[r2SCAN+rVV10] freestanding ZrO2 membrane with (011) faces and 8 cation layers, derived from the polar oIII polymorph (Pca2_1), polar axis c, with 3 × (O replaced by 2 F) on each face per 38 Å² cell (remark: not checked against measurements; the k-mesh can miss a band edge): electron affinity (from the bulk band edge, polarization's positive face) = 4.60 eV, electron affinity (from the bulk band edge, polarization's negative face) = 4.96 eV
[HSE06 on r2SCAN+rVV10 geometries] a free-standing (001) film of 4 cation layers cut from polar orthorhombic (Pca21) Hf0.5Zr0.5O2, polar axis c, Hf and Zr in alternate planes, with 2 H2O taken up on each face per 26 Å² cell (remark: not checked against measurements; it may have no barrier to the lower form; sensitive to the arrangement of H; only metastable; the k-mesh can miss a band edge): electron affinity (from the bulk band edge, polarization's positive face) = -0.30 eV, electron affinity (from the bulk band edge, polarization's negative face) = 0.36 eV